DFT results

compound & symmetry & system & theory & remark & result \\
\hline
indium-doped Ga$_{0.75}$Sc$_{0.25}$N, rocksalt phase, doping level 12.5% of cation sites & - & σ = 0, single SQS configuration, Ga$_{30}$Sc$_{12}$In$_{6}$N$_{48}$ & r²SCAN+rVV10 & not checked against measurements & lattice parameter a 4.350 Å \\
amorphous Ga-Zn oxide (Ga:Zn = 2:1) & - & Ga atom (neighbours O at 1.87, 1.87, 1.98 and 2.12 Å; H at 1.73 Å; nearest metal Zn at 3.02 Å; 1.63 Å from the defect) at an O vacancy holding two H (charge +2; as one H on metal and a hydroxyl; the missing O was bonded to 3 Ga; nearest metals Ga at 1.6 Å, Ga at 2.0 Å, Ga at 2.3 Å, Zn at 3.1 Å and Ga at 3.2 Å) & r²SCAN ΔSCF & not checked against measurements; a learned potential made the glass; without the cell's charged background, about 0.2 eV higher per unit of positive charge & ΔE$_{B}$(Ga 2p) with respect to the pristine-film Ga average 0.73 eV \\
hexagonal MgAu$_{2}$Ga & P6$_{3}$/mmc, #194 & - & r²SCAN + Boltzmann transport & this method missed its lab check & a-axis electron mean free path at 295 K, ρλ/ρ$_{ph}$ 17.2 nm; λ$_{c}$ at 295 K, electron mean free path from (ρλ)_c/ρ$_{ph}$,c 13.7 nm; current-weighted average electronic mean free path in the a direction at 295 K 18.0 nm; electron mean free path along [001], weighted by contribution to the current, at 295 K 14.5 nm \\
silanol-terminated SiO$_{2}$(101) in the α-cristobalite structure, α$_{OH}$ = 4.9 OH/nm² (single silanols only) & - & reaction O-Ru(C5H5)* + H2O → O-Ru(OH)* + CpH (co-reactant's ligand exchange; following O-H* + RuCp2 → O-Ru(C5H5)* + CpH; the grafted Ru is bonded to one O and one OH of the surface), in-plane supercell area 1.63 nm² & transition-state theory on RPBE//r²SCAN+rVV10 & r2SCAN+rVV10 missed its lab check on barriers; a lower path may exist; a spin crossing wasn't calculated; the products lie above the transition state & log10(k/s⁻¹) from the adsorbed state at 400 °C 2.9 \\
the reaction CCHCHCHCHO* → CCHCHCHCO* + H* on Ni(111) & - & - & harmonic transition-state theory on RPBE//rev-vdW-DF2 & - & log₁₀ of the forward rate constant k$_{f}$ (s⁻¹) at 200 °C 8.0; log₁₀ of the forward rate constant k$_{f}$ (s⁻¹) at 300 °C 9.0; log₁₀ of the forward rate constant k$_{f}$ (s⁻¹) at 400 °C 9.7; log10 of the reverse rate constant in s⁻¹ at 300 °C, per site at unit coverages 5.1 \\
additional aluminum atom in the amorphous W$_{2}$N matrix & - & relaxed from the largest voids, site-averaged & RPBE on r²SCAN geometries & not checked against measurements; a learned potential made the glass; the glass settled further at some sites & incorporation energy with respect to bulk Al 0.09 eV \\
O-site F in amorphous In-Ga mixed oxide ([In]:[Ga] = 3:1) & - & fourfold O site in the pristine host with Ga at 2.01 Å and In at 2.07, 2.08 and 2.28 Å, E$_{F}$ = E$_{C}$, ½F$_{2}$ and ½O$_{2}$ as references & HSE06 (relaxed in HSE06) & a learned potential made the glass; not checked against measurements; one site in one model & formation energy of the defect in the +1 charge state -0.93 eV \\
antipolar orthorhombic (Pbca) Hf0.5Zr0.5O2 with Y on 6.25% of the cation sites and compensating vacancies on 1.56% of the O sites & - & clamped to the polar phase's (111) plane at -3% biaxial strain, in its own lowest orientation, one quasi-random Hf15Zr15Y2O63 cell & HSE06 on r²SCAN+rVV10 geometries & not checked against measurements & calculated E$_{g}$ (counting any defect levels) 4.86 eV \\
Al(CH$_{3}$)Cl$_{2}$ adsorbed on the Mo (111) facet & - & - & detailed balance with unit sticking on RPBE//rev-vdW-DF2 & the same calculation in rev-vdW-DF2 missed its lab check on binding energies & common logarithm of the desorption rate coefficient k$_{des}$ in s⁻¹ at 200 °C -7.4; common logarithm of the desorption rate coefficient k$_{des}$ in s⁻¹ at 300 °C -3.0; common logarithm of the desorption rate coefficient k$_{des}$ in s⁻¹ at 400 °C 0.1 \\
trivalent silicon defect bonded to three carbon atoms near the interface of SiO$_{2}$ on the polar faces of 4H-SiC & - & 0.8 Å into the 4H-SiC from interface 1, the Si face, (0001), of 4H-SiC against SiO2, total charge 0, reaction: Si• + HF → Si-F + H & r²SCAN+rVV10 & one path at one site in one model; the released atom ends up bonded, not free; more than one step, with one saddle converged; not checked against measurements & E$_{TS}$ relative to neutral DB + HF(g) 0.54 eV \\
aqueous-phase reaction of OH⁻ with SiH$_{2}$(OH)-SiF$_{3}$ (Si cluster model) that breaks the Si-Si bond & - & explicit solvation by 3 further H2O, 1 mol dm⁻³ etchant, by an associative mechanism & LC-ωPBE-D3(BJ)/SMD//B3LYP-D4 & this method missed its lab check & complexation free energy at 25 °C (reactant complex minus separated reactants) -19.5 kJ mol⁻¹; free energy of activation from the separated reactants to the first transition state at 25 °C (Si–O bond formation with 2 hydrogen transfers) 29.2 kJ mol⁻¹; Gibbs energy change from the separated reactants to the first intermediate (adduct) at 25 °C -18.2 kJ mol⁻¹; ΔG‡ of TS2 (Si–Si scission, 25 °C) measured from the separated reactants -6.8 kJ mol⁻¹; ΔG(IM2) relative to isolated reactants (bond cleaved, new group on central atom, T = 25 °C) -42.1 kJ mol⁻¹; Gibbs energy of the third transition state relative to the separated reactants (2 Si-O bonds form and H transfer, 25 °C) 1.9 kJ/mol \\
beta-Si$_{3}$N$_{4}$ & - & scandium substitutional on silicon (Sc$_{\mathrm{Si}}$), charge state -1 & r2SCAN meta-GGA & - & radial distance R of the 3 nearest N atoms from Sc 1.99 Å; Sc–N bond-stretching force constant (3 nearest N neighbours) 14.1 eV/Å²; Sc–N distance (4th nearest N atom) 2.01 Å; bond-stretching force constant k between Sc and its 4th closest N atom 12.7 eV/Å² \\